- monoclinic HfO2 (P2_1/c, monoclinic), interstitial Au, charge 0, spin 1/2, about C1 symmetry, nucleus: O with 4 Hf at 2.13 to 2.33 Å, 2.95 Å from the atom with the most spin: PBEsol on HSE06 geometries (remark: this charge is never the stable one) a_iso(¹⁷O) -8.56 MHz, anisotropic ¹⁷O hyperfine coupling constant b (A∥ = a + 2b) -4.77 MHz, net unpaired spin inside the atomic Voronoi polyhedron 0.039 electrons